DFT results

Compound, Space group, Theory, Mean atomic volume at T = 300 K from a machine-learned force field with lattice vibrations [Å3/atom]
Ag2ZnIn, Pmmn, "a learned potential, at 300 K with vibrations, on a structure that the potential relaxed and DFT didn't", 17.75